Computed values

methylated amorphous SiO2 as a model for SiOCH, with 2.8 Si–CH3 nm⁻² and 1.4 OH nm⁻², inhibitor layer of chlorotrimethylsilane (bound by SiMe3Cl + H* → SiC3H9* + HCl), slab cell with a surface area of 1.45 nm² / optB88-vdW//r2SCAN+rVV10 (remark: r2SCAN+rVV10 missed its lab check on layers' densities and losses; another form might fill its gaps; one patch of a glass that a learned potential made; the slab may have a lower form; this layer may not form) / saturation packing density, limited by available sites or by a loss of over 0.5 eV in energy gain relative to the first molecule 0.7 molecules per nm²
bare Cu(111) surface, inhibitor layer of benzenethiol (bound by PhSH → C6H5S* + ½ H2), slab cell with a surface area of 1.48 nm² / rev-vdW-DF2//r2SCAN+rVV10 (remark: r2SCAN+rVV10 missed its lab check on layers' densities and losses; the full layer is bonded otherwise than a lone molecule) / saturation packing density, limited by available sites or by a loss of over 1.2 eV in energy gain relative to the first molecule 5.4 molecules per nm²
non-crystalline Si3N4 with 4.3 surface NH2 and 4.3 surface NH per square nanometer, inhibitor layer of butyltrihydroxysilane (bound by Si(nBu)(OH)3 + NH2* → SiC4H11O3* + NH3), slab cell with a surface area of 1.16 nm² / optB88-vdW//r2SCAN+rVV10 (remark: r2SCAN+rVV10 missed its lab check on layers' densities and losses; one patch of a glass that a learned potential made; the slab has a lower form) / saturation packing density, limited by available sites or by a loss of over 0.5 eV in energy gain relative to the first molecule 3.4 molecules per nm²
bare Ru(0001) surface, inhibitor layer of 1-hexyne (bound by BuCCH → C6H9* + ½ H2), slab cell with a surface area of 1.57 nm² / RPBE//r2SCAN+rVV10 (remark: r2SCAN+rVV10 missed its lab check on layers' densities and losses) / saturation packing density, limited by available sites or by a loss of over 2.0 eV in energy gain relative to the first molecule 5.7 molecules per nm²
amorphous Al2O3 with 7.2 OH per nm², inhibitor layer of tris(dimethylamino)(methyl)silane (bound by SiMe(NMe2)3 + H* → SiC5H15N2* + C2H7N), 1.11 nm² cell / ωB97M-V//r2SCAN+rVV10 (remark: r2SCAN+rVV10 missed its lab check on layers' densities and losses; one patch of a glass that a learned potential made; the full layer is bonded otherwise than a lone molecule; the slab has a lower form) / saturation packing density, limited by available sites or by a loss of over 0.7 eV in energy gain relative to the first molecule 1.8 molecules per nm²
bare W(110), inhibitor layer of hexafluoroacetylacetone (enol) (bound by Hhfac → C5HO2F6* + ½ H2), 1.48 nm² cell / rev-vdW-DF2//r2SCAN+rVV10 (remark: r2SCAN+rVV10 missed its lab check on layers' densities and losses) / saturation packing density, limited by available sites or by a loss of over 2.0 eV in energy gain relative to the first molecule 2.0 molecules per nm²
amorphous HfO2 with 6.7×10¹⁴ OH/cm², inhibitor layer of 1-hexyne (bound by BuCCH + OH* → C6H9* + H2O), slab cell with a surface area of 1.19 nm² / HSE06-D3(BJ)//r2SCAN+rVV10 (remark: r2SCAN+rVV10 missed its lab check on layers' densities and losses; one patch of a glass that a learned potential made; the full layer is unfavourable at 200 °C and 100 Pa) / saturation packing density, limited by available sites or by a loss of over 0.7 eV in energy gain relative to the first molecule 5.0 molecules per nm²
bare Mo(110) surface, inhibitor layer of trimethoxy(phenyl)silane (bound by SiPh(OMe)3 → SiC9H13O3* + ½ H2), slab cell with a surface area of 1.54 nm² / rev-vdW-DF2//r2SCAN+rVV10 (remark: r2SCAN+rVV10 missed its lab check on layers' densities and losses) / saturation packing density, limited by available sites or by a loss of over 2.0 eV in energy gain relative to the first molecule 1.3 molecules per nm²